Simulation summary

Calculations on LaN2 [Fm-3m] with r2SCAN yield a cell length a of 5.836 Å, a ρ of 5.577 g/cm3 and a mean nearest-neighbor separation of 2.527 Å.
With r2SCAN, we obtain for LuIn3 [Pm-3m] a Poisson's ratio νH in the Hill approximation of 0.300, a longitudinal acoustic velocity (polycrystalline average) of 3.314 km s⁻¹, a shear sound speed (polycrystalline) of 1.770 km s⁻¹ and an elastic-constant Debye temperature TD of 204.8 K. In experiments on it, the Debye temperature is 151 K (AuCu3 type, single crystal, Bloch-Grüneisen fit to resistivity).